Computed values

oxygen interstitial close to the amorphous Al2O3/amorphous SiO2 interface, at a depth of 0.1 Å in amorphous SiO2 from interface 2, bonded to 1 Al + 1 O for q = +1 and to 3 Al for q = -2; HSE (remark: one site in one model; this method missed its lab check); isotropic 17O hyperfine splitting constant of the atom bearing the most spin density, in the -1 charge state -41.2 MHz